Computed values

## Q³ α-cristobalite SiO2(101) surface (4.9 SiOH nm⁻²), band of the O-H stretch of hydrogen-bonded OH bonded to Si (one mode per cell) at the reacting site after the step B-O-H* + Hf(NMe2)4 → B-O-Hf(NMe2)3* + HNMe2 (earlier: BCl3 binds at O-H and loses Cl as HCl, then H2O replaces the grafted group's Cl with OH, releasing HCl (twice)), A_cell = 1.6 nm²
rev-vdW-DF2 results
remark: not checked against measurements; the product may have lower forms
absolute IR intensity A per cell (E-field perpendicular to the surface): 150 km/mol